DFT results

InGaZnO4 quenched into the amorphous state at 270 K ps⁻¹, O atom (bonded to 1 In, 1 Ga and 1 Zn; 2.93 Å from the defect) at interstitial H (charge -1; as H on metal; nearest metals Ga at 1.6 Å, Zn at 3.0 Å, In at 3.0 Å, Zn at 3.1 Å and Ga at 3.2 Å) / r²SCAN (remark: such values missed their lab check; a learned potential made the glass; usually not the lowest form at this charge; includes a lasting rearrangement of the glass) / quadrupole coupling C_Q of ¹⁷O: 4.78 MHz / field-gradient asymmetry η: 0.65